Formula	Space group	System	Theory	Result
rhombohedral MgCdI4	No. 166	substitutional In on the Cd site (InCd), 1/4 substitution	r²SCAN+D3(BJ)	lattice constant a 4.220 Å; lattice constant c 41.64 Å; mean distance from the doped site to its 6 nearest neighbours 3.079 Å; change in volume per atom 0.984 %
BSi2P	I-42d	Al substituting for B, 1 in 10	r²SCAN	substitution energy 1.93 eV